{"compound": "TaN", "space_group": "P-6m2", "system": "WC-type structure, in shear on (0001) along [1-100], other stresses relaxed", "method": "DFT-PBEsol", "Cauchy shear stress at 15.4% shear strain [GPa]": 28.6, "Cauchy shear stress at 17.5% shear strain [GPa]": 27.7, "Cauchy shear stress at 21% shear strain [GPa]": 24.7}
{"compound": "GaAs", "space_group": "F-43m", "system": "in shear on (111) along [-1-12], other stresses relaxed", "method": "DFT-PBEsol", "Cauchy shear stress at 21% shear strain [GPa]": 7.92, "Cauchy shear stress at 24.5% shear strain [GPa]": 8.70, "Cauchy shear stress at 26.9% shear strain [GPa]": 8.85, "Cauchy shear stress at 28% shear strain [GPa]": 8.85, "Cauchy shear stress at 29.8% shear strain [GPa]": 8.64, "Cauchy shear stress at 31.5% shear strain [GPa]": 8.15}
{"compound": "GaN", "space_group": "P6₃mc", "system": "ordered alloy with aluminum at a site fraction x = 1/4 on the gallium sublattice, wurtzite, charge-neutral Ga₃AlN₄ cell, space group P3m1, Al occupying entire (0001) planes, (10-10)[-12-10] shear with all other stress components relaxed", "method": "RPBE", "Cauchy shear stress at 21% shear strain [GPa]": 17.4, "Cauchy shear stress at 24.5% shear strain [GPa]": 18.5, "Cauchy shear stress at 28% shear strain [GPa]": 18.7, "Cauchy shear stress at 31.5% shear strain [GPa]": 18.2}
{"compound": "TiN", "space_group": "Fm-3m", "system": "relaxed (110)[1-10] shear, constant hydrostatic P = 4 GPa, stress and strain measured from the pressurized state", "method": "DFT-PBEsol", "Cauchy shear stress at 1.4% shear strain [GPa]": 3.96, "Cauchy shear stress at 3.5% shear strain [GPa]": 9.61, "Cauchy shear stress at 7% shear strain [GPa]": 18.3, "Cauchy shear stress at 10.5% shear strain [GPa]": 26.1}
{"compound": "Si", "space_group": "Fd-3m", "system": "ordered alloy with lead at a site fraction x = 1/16 on the silicon sublattice, electrically neutral F-43m cell of Si₁₅Pb, shear loading along [11-2] on (111), fully relaxed apart from the imposed shear", "method": "RPBE", "Cauchy shear stress at 1.4% shear strain [GPa]": 0.67, "Cauchy shear stress at 3.5% shear strain [GPa]": 1.62, "Cauchy shear stress at 7% shear strain [GPa]": 3.01, "Cauchy shear stress at 10.5% shear strain [GPa]": 4.12, "Cauchy shear stress at 14% shear strain [GPa]": 4.94, "Cauchy shear stress at 17.5% shear strain [GPa]": 5.48}
{"compound": "AlN", "space_group": "P6₃mc", "system": "ordered alloy with gallium at a site fraction x = 1/2 on the aluminum sublattice, wurtzite, charge-neutral AlGaN₂ cell, space group P3m1, Ga occupying entire (0001) planes, (10-10)[-12-10] shear with all other stress components relaxed", "method": "DFT (r2SCAN)", "Cauchy shear stress at 1.4% shear strain [GPa]": 1.74, "Cauchy shear stress at 3.5% shear strain [GPa]": 4.32, "Cauchy shear stress at 7% shear strain [GPa]": 8.45, "Cauchy shear stress at 10.5% shear strain [GPa]": 12.2, "Cauchy shear stress at 14% shear strain [GPa]": 15.3, "Cauchy shear stress at 17.5% shear strain [GPa]": 17.9}
{"compound": "SiO₂", "space_group": "P3₁21", "system": "low-quartz structure, shear plane (01-11), shear direction [2-1-10], all other stresses zero", "method": "DFT-PBEsol", "remark": "the indices depend on the axes' setting, which may be turned 180° about c from the usual one", "Cauchy shear stress at 1.4% shear strain [GPa]": 0.35, "Cauchy shear stress at 3.5% shear strain [GPa]": 0.86, "Cauchy shear stress at 7% shear strain [GPa]": 1.89, "Cauchy shear stress at 10.5% shear strain [GPa]": 3.17, "Cauchy shear stress at 14% shear strain [GPa]": 4.78, "Cauchy shear stress at 17.5% shear strain [GPa]": 6.64}
{"compound": "Pd", "space_group": "Fm-3m", "system": "pure shear stress on the (111) plane in the [11-2] direction", "method": "RPBE", "Cauchy shear stress at 19% shear strain [GPa]": 1.68, "Cauchy shear stress at 21% shear strain [GPa]": 1.63, "Cauchy shear stress at 24.5% shear strain [GPa]": 1.36}